First-principles data

formula & case & functional & remark & result \\
\hline
the aqueous cleavage of the B-O bond of [B(OH)3-OSiH3]⁻ (a cluster model of borosilicate glass) by F⁻ & 3 further explicit waters, etchant at 1 mol/L, dissociative path & ωB97M-V/SMD//B3LYP-D4 & this method missed its lab check; continuum solvation is poor at so high a charge & E$_{elec}$(RC) rel. to isolated reactants -43.4 kJ mol⁻¹; electronic energy of the first transition state relative to the separated reactants (B-O breaks) -7.8 kJ/mol; electronic energy of the intermediate relative to the separated reactants (with the bond broken and nothing in its place) -39.0 kJ/mol; electronic energy of the second transition state (formation of the B–F bond) with respect to the isolated reactants -12.1 kJ mol⁻¹; electronic energy of the post-reaction complex with respect to the separated reactants -31.1 kJ mol⁻¹ \\
aqueous cleavage of the Ge-O bond of Ge(OH)2F-OSiH3 (a cluster model of SiGe's oxide) by H2O2 (keeping its O-O bond) & associative pathway, 3 additional explicit waters, etchant concentration 1 mol/L & ωB97M-V/SMD//B3LYP-D4 & this method missed its lab check & E$_{elec}$(RC) rel. to isolated reactants -46.6 kJ mol⁻¹; ΔE$_{elec}$ of TS1 (Ge–O formation, H transfer) vs. separated reactants -28.5 kJ mol⁻¹; electronic energy of adduct IM1 with respect to the separated reactants -45.9 kJ mol⁻¹; electronic energy of TS2 (H transfer) relative to the separated reactants -23.1 kJ mol⁻¹; electronic energy of the adduct intermediate IM2 with respect to the separated reactants -29.9 kJ mol⁻¹; TS3 electronic energy (Ge-O bond breaks, vs. free reactants) -11.7 kJ mol⁻¹ \\
bond-breaking attack of aqueous OH⁻ on the Si–Cl bond of a Si(OSiH$_3$)$_2$(OH)-Cl cluster modeling a residual Cl impurity in SiO$_2$ & 3 additional explicit water molecules, 1 M etchant, direct pathway without adduct formation & ωB97M-V/SMD//B3LYP-D4 & this method missed its lab check & E$_{elec}$(RC) rel. to isolated reactants -99.5 kJ mol⁻¹; electronic energy of the transition state relative to the separated reactants (Si-O forms, Si-Cl breaks and 3 H transfers) -63.9 kJ/mol; electronic energy of the post-reaction complex with respect to the separated reactants -196.3 kJ mol⁻¹ \\
the aqueous cleavage of the Si-Si bond of Si(OH)F-Si on an edge of a ten-atom cage cut from silicon and capped with H, as on a (100) face (a cluster model of silicon) by HF2⁻ & 3 further explicit waters, etchant at 1 mol/L, associative path & ωB97M-V/SMD//B3LYP-D4 & this method missed its lab check & E$_{elec}$(RC) rel. to isolated reactants -47.5 kJ mol⁻¹; electronic energy of the first transition state (Si-F bond formation) relative to the separated reactants -36.2 kJ mol⁻¹; electronic energy of adduct IM1 with respect to the separated reactants -67.8 kJ mol⁻¹; electronic energy of transition state 2, where the silicon–silicon bond breaks, relative to infinitely separated reactants -35.1 kJ mol⁻¹; INT2 electronic energy relative to infinitely separated reactants (bond broken, new substituent on the central atom) -36.9 kJ mol⁻¹; electronic energy of the third transition state (hydrogen transfer) with respect to the separated reactants -21.9 kJ mol⁻¹ \\
bond-breaking attack of aqueous HF$_2$⁻ on the Si–Cl bond of a Si(OSiH$_3$)$_2$(OH)-Cl cluster modeling a residual Cl impurity in SiO$_2$ & 3 additional explicit water molecules, 1 M etchant, direct pathway without adduct formation & ωB97M-V/SMD//B3LYP-D4 & this method missed its lab check & E$_{elec}$(RC) rel. to isolated reactants -45.3 kJ mol⁻¹; electronic energy of the transition state relative to the separated reactants (Si-F forms and Si-Cl breaks) -30.3 kJ/mol; electronic energy of the post-reaction complex with respect to the separated reactants -123.9 kJ mol⁻¹ \\
In–O bond cleavage in In(OH)F(H$_2$O)-OIn(OH)$_2$(H$_2$O) (a cluster model of In$_2$O$_3$) by HCl in aqueous solution & 3 extra explicit H2O, [preassociated etchant] = 1 M, via initial coordination of the entering group to the metal & ωB97M-V/SMD//B3LYP-D4 & this method missed its lab check; includes the metal's uptake of water; the metal may hold too few waters; forms with a further bridge, which can be much lower, were left out & E$_{elec}$(RC) rel. to isolated reactants -170.9 kJ mol⁻¹; electronic energy of the first transition state (In-Cl bond formation) relative to the separated reactants -126.9 kJ mol⁻¹; electronic energy ΔE of the intact-bond intermediate with a new non-aqua ligand on the metal, measured from the isolated reactants -188.5 kJ mol⁻¹; relative electronic energy of TS2 (In-O scission, separated reactants as zero) -137.9 kJ mol⁻¹; electronic energy of the post-reaction complex with respect to the separated reactants -148.3 kJ mol⁻¹ \\
reaction in water in which HO$_2$⁻ oxidizes the Ge–Si bond of Ge(OSiH$_3$)$_3$-SiH$_3$ (a molecular model of SiGe underneath its native oxide) & stepwise oxidative pathway, 1 M etchant, 3 added explicit waters & ωB97M-V/SMD//B3LYP-D4 & this method missed its lab check & E$_{elec}$(RC) rel. to isolated reactants -41.3 kJ mol⁻¹; electronic energy of adduct IM1 with respect to the separated reactants -82.0 kJ mol⁻¹; electronic energy of the second transition state relative to the separated reactants (Si-O forms and Ge-O breaks) -55.5 kJ/mol; electronic energy of the second intermediate relative to the separated reactants (with the bond whole) -78.9 kJ/mol; TS3 electronic energy (Ge-Si bond breaks, vs. free reactants) -82.0 kJ mol⁻¹; electronic energy of the third intermediate relative to the separated reactants (with the bond broken and nothing in its place) -146.7 kJ/mol \\
the aqueous cleavage of the Si-Si bond of Si(OH)3-SiH3 (a cluster model of silicon) by HF2⁻ & 6 further explicit waters, etchant at 1 mol/L, associative path & ωB97M-V/SMD//B3LYP-D4 & this method missed its lab check & E$_{elec}$(RC) rel. to isolated reactants -40.3 kJ mol⁻¹; electronic energy of the first transition state (Si-F bond formation) relative to the separated reactants -4.5 kJ mol⁻¹; adduct-intermediate electronic energy measured from the reactants at infinite separation -32.8 kJ mol⁻¹; electronic energy of the second transition state relative to the separated reactants (Si-Si breaks and 2 H transfers) 7.3 kJ/mol; electronic energy of the post-reaction complex with respect to the separated reactants -159.4 kJ mol⁻¹ \\